Computed values

1. CdZnS2 in P-4m2: RPBE atomic volume 23.8 Å^3/atom